{"compound": "CaI₈Mg₃", "space_group": "No. 164", "method": "r2SCAN+rVV10", "formation energy per atom [eV per atom]": -1.4}
{"compound": "PRuSr₂", "space_group": "No. 129", "method": "DFT (r2SCAN)", "mean atomic volume [Å3/atom]": 32}
{"compound": "Gd2Mg3Tl3", "space_group": "Cmmm", "method": "DFT (r2SCAN)", "magnetic moment per atom [μB/atom]": 0.0}
{"compound": "AsCuO₅Rh", "space_group": "No. 15", "method": "DFT (r2SCAN)", "mass density [g/cm3]": 5.83, "cohesive energy [eV per atom]": 4.31}
{"compound": "Ni2MnTeO6", "space_group": "R3", "method": "DFT (r2SCAN)", "magnetic moment per atom [μB/atom]": 0.1}
{"compound": "LiNSn", "space_group": "No. 186", "method": "vdW-DF-cx", "mean atomic volume [Å3/atom]": 15}
{"compound": "Ba3NiO5", "space_group": "I4/mcm", "method": "DFT (r2SCAN)", "formation energy per atom [eV per atom]": -2.2}
{"compound": "Co₃FeP₂", "space_group": "No. 31", "method": "DFT (r2SCAN)", "mass density [g/cm3]": 7.62, "signed distance to the hull of all other phases (positive above) [meV atom⁻¹]": 11, "cohesive energy [eV per atom]": 4.70, "DOS at EF [per eV per atom]": 0.09}
{"compound": "FNRe", "space_group": "No. 14", "method": "DFT (r2SCAN)", "magnetic moment per atom [μB/atom]": 0.0}
{"compound": "trilithium niobate", "space_group": "No. 31", "method": "DFT (r2SCAN)", "bulk modulus B [GPa]": 63}
{"compound": "Hf2Ni6Be11", "space_group": "R-3m", "method": "DFT (r2SCAN)", "mean atomic volume [Å3/atom]": 10}
{"compound": "F₈FeMn₂Zn", "space_group": "No. 71", "method": "DFT-PBE", "largest atom-resolved magnetic moment [Bohr magnetons]": 4.17, "saturation magnetization [T]": 0.45, "lowest energy among non-FM spin configurations, referenced to FM [meV per magnetic atom]": -41}